First-principles data

When one impact of a neutral 50 eV Ar atom on clean Mo(110) (normal impact on a slab at 0 K, aimed 0.1 Å away from the topmost Mo, with a top Mo atom 0.10 Å off the incident axis and another Mo, 2.1 Å deep, 1.47 Å off it) is calculated with r²SCAN molecular dynamics (remark: not checked against measurements; not converged with the k-mesh; one trajectory, not a mean), the number of the slab's bonds left broken (between the atoms that remain, after relaxing) is 16 and the number of new bonds in the slab (between the atoms that remain, after relaxing) is 10.
When one impact of a neutral 50 eV Ar atom on β-Si3N4 (0001) with surface densities of 6.0 F and 6.0 NH per square nanometre (normal incidence, impact parameter 0.15 Å to H (0.7 Å above the top) and 0.52 Å to N (0.2 Å below the top), slab at 0 K) is calculated with r²SCAN molecular dynamics (remark: not checked against measurements; one trajectory, not a mean), the number of the slab's bonds left broken (between the atoms that remain, after relaxing) is 0.00.
When one impact of a neutral 25 eV Br atom on HfO2(-111) (monoclinic, clean surface) (normally incident, aim offset 0.1 Å from the highest Hf atom, line passing O (at the top) at 1.69 Å and Hf (0.9 Å below the top) at 0.10 Å, slab 0 K) is calculated with PBEsol molecular dynamics (remark: not checked against measurements; one trajectory, not a mean), the number of the slab's bonds left broken is 0.00.